We ran r²SCAN on NaCaAs (F-43m) and found that its mean electronic relative permittivity is 5.714, its long-wavelength refractive index (mean over directions) is 2.390 and its birefringence (extraordinary less ordinary index) is 0.000.
When TiIrCoAl (F-43m) is calculated with MS-PBEl, the magnetic moment is 0.25 μB per atom.
When Nb2GaC MAX phase is calculated with HSE06 (remark: without LO-TO splitting), the highest zone-center phonon is 662 cm⁻¹.
We ran r²SCAN on MgYCu2Ga2 (P-3m1) and found that its resistivity times mean free path, ρλ (along c) is 15.32 10⁻¹⁶ Ω m².
When YAlPAs (P3m1) is calculated with M06-2X, the calculated band gap is 3.88 eV.
We ran GGA-PBEsol on W2Mo2Si7Ge (I4mm) (at 3 GPa) and found that its volume is 13.3 Å³ per atom.
When WC-type ZrS (P-6m2) (-1% biaxial strain in the (10-10) plane) is calculated with LDA, the calculated band gap is 0.00 eV. As measured, unstrained ZrS (NaCl type, Fm-3m) has a band gap of 0 eV (a metal, no gap).
We ran PET-OMAD-S (machine-learned potential) on MgBeSe2 (Cm) (remark: without LO-TO splitting) and found that its highest zone-center phonon is 505 cm⁻¹.
When KNa2P (R3m) is calculated with GGA-PBEsol, the bulk modulus is 15 GPa.
We ran HSE06 on HfRhNiCu (Pmmm) (-0.8% biaxial strain in the (001) plane) and found that its density of states within about 0.2 eV of the Fermi level is 0.205 states/eV per atom, its mean Fermi velocity is 3.655 10⁵ m/s, its energy relative to the unstrained cell is 1.536 meV/atom and its mean in-plane stress, positive in tension is -2.249 GPa.
When In2Al2PAs3 (R3m) (+1.12% shear strain between [1-100] and [11-20]) is calculated with PET-OMat-S+D3(BJ) (machine-learned potential), the energy relative to the unstrained cell is 0.288 meV/atom and the shear stress is 0.361 GPa.
We ran r²SCAN+rVV10 on kesterite Ag2ZnSiSe4 and found that its electron effective mass is 0.13 electron masses.
When CaY2Cu2Au (I4mm) is calculated with r²SCAN, the lowest optical phonon at the zone centre (negative if imaginary) is 34.42 cm⁻¹.
When Sr2Au (Fm-3m) is calculated with LDA (remark: without LO-TO splitting), the highest zone-center phonon is 128 cm⁻¹.
We ran mBEEF on SrWS4 (I41/a) and found that its formation energy is -1.09 eV per atom.
We ran PET-OMAD-S (machine-learned potential) on TaSi3Ge4 (R3m) and found that its lowest optical phonon at the zone centre (negative if imaginary) is 39.70 cm⁻¹.